Task: estimate the HSE06 hybrid DFT result for tetragonal Ta<sub>7</sub>AgBa<sub>8</sub>O<sub>16</sub>N<sub>8</sub> in #99.
Answer: calculated band gap 0.00 eV

Task: estimate the HSE06 hybrid DFT result for trigonal Pb<sub>2</sub>BaBr<sub>6</sub> in #162.
Answer: calculated band gap 4.07 eV